Computed values

Within PBEsol+DMFT, Fe2MnNi2Pt [P2/m, monoclinic] is found to have a maximum PM-phase persistent d-shell moment of 3.336 Bohr magnetons and a maximum instantaneous local moment of a d shell of 3.542 Bohr magnetons. CoNi4 [I4/mmm, tetragonal] (same cell size and shape as RhNi4) was studied in PBEsol+DMFT, where its maximum PM-phase persistent d-shell moment equals 1.344 Bohr magnetons, its maximum instantaneous local moment of a d shell equals 1.791 Bohr magnetons and its mass enhancement m*/m equals 2.753.